LiCuPO4 [R-3] was studied in PBE (remark: not the ground state), where its formation energy equals -1.73 eV per atom.

Ni2InGe [Fm-3m] was studied in MACE-MPA-0 (machine-learned potential), where its formation energy equals -0.03 eV per atom.

Within r²SCAN, Ti5C2N3 [R-3m] is found to have a formation energy of -1.64 eV per atom.

Within LDA, Mn2FeCuSb2 [R3m] (remark: doubtful: it includes the strain energy of another functional's geometry) is found to have a formation energy of 0.22 eV per atom.

Within PBEsol, WS3 (tungsten trisulphide) [P4/nmm] (remark: doubtful: it includes the strain energy of another functional's geometry) is found to have a formation energy of -0.02 eV per atom.

Within PBE, Li3AlAs2Mo2O14 [P-1] is found to have a formation energy of -1.95 eV per atom.

TaPtTe4 [C2/m] was studied in PET-OMat-S (machine-learned potential) (remark: doubtful: it includes the strain energy of another functional's geometry), where its formation energy equals -0.22 eV per atom.

Within PBE, Ni4GeSi3 [R3] (remark: doubtful: it includes the strain energy of another functional's geometry) is found to have a formation energy of -0.31 eV per atom.